Simulation summary

compound & case & functional & remark & isotropic ⁵⁵Mn HFC a_iso [MHz] & ⁵⁵Mn anisotropic hyperfine coupling b (A∥ = a + 2b) [MHz] \\
\hline
hexagonal GaN & defect pair of Mn incorporated on the Ga sublattice and As incorporated on the N sublattice (Mn(Ga)–As(N)), charge +2, spin 1, about C3v symmetry, nucleus: Mn with 3 N at 1.80 to 1.81 Å and 1 As at 2.23 Å, part of the defect and with the most spin & r2SCAN on HSE06 geometries & transition-metal guests' couplings missed their lab check; the orbital term is left out, and may be large & -31.2 & 39.4 \\